Simulation summary

Compound  Symmetry  System  Functional  Result
monoclinic Fe2Al2Ge (iron aluminum germanide)  C2/m, monoclinic  (110) slab  DFT (r2SCAN)  E_vac − E_F 4.48 eV
triclinic KNa7Ba4Mg4P8O32  P1, triclinic  -  hybrid DFT (HSE06)  computed VBM–CBM gap 6.95 eV